Simulation summary

formula & system & theory & remark & result \\
\hline
CH$_3$O adsorbed on Ni-terminated δ-Ni$_2$Si(100) (axes b < a < c) & supercell area of 1.05 nm² & optB88-vdW//rev-vdW-DF2 & not checked against measurements; the surface itself rearranges; at best metastable in rev-vdW-DF2 & E$_f$/adsorbate (mean) at 11.5 per nm², gas references CH$_4$, H$_2$O and H$_2$ 0.97 eV \\
an adlayer of Al(CH3) on Ru(10-15) & 1.35 nm² cell & r²SCAN+rVV10//rev-vdW-DF2 & not checked against measurements; at best metastable in rev-vdW-DF2 & integral formation energy per adsorbate at 7.4 nm⁻², Al(s)/CH$_4$(g)/H$_2$(g) references -1.46 eV; integral formation energy per adsorbate at 10.3 nm⁻², Al(s)/CH$_4$(g)/H$_2$(g) references -1.17 eV \\
Mo(111) slab with a SiH adsorbate layer & supercell area of 1.2 nm² & RPBE//rev-vdW-DF2 & lies above a mixture of thinner and denser layers in rev-vdW-DF2 & mean energy of formation per adsorbate from SiH$_4$(g) and H$_2$(g) at 3.3 per nm² -1.85 eV \\
an adlayer of atomic B on Rh(211) & 1.07 nm² cell & rev-vdW-DF2 & the surface itself rearranges & mean energy of formation per adsorbate from BH$_3$(g) and H$_2$(g) at 23.4 per nm² -1.51 eV \\